Computed values

crystal, case, theory, average QTAIM atomic charge of In [e], average QTAIM atomic charge of Hf [e], average QTAIM atomic charge of O [e]
"HfO₂ + 6.25 at.% In (cation basis), orthorhombic Pbca, antipolar, with 1.56% of O sites empty to balance the dopant charge", "polar-phase (001) in-plane lattice, ε∥ = 0%, this phase in its lowest-energy epitaxial orientation, single quasirandom Hf₃₀In₂O₆₃ supercell", r²SCAN+rVV10, 2.02, 2.73, -1.36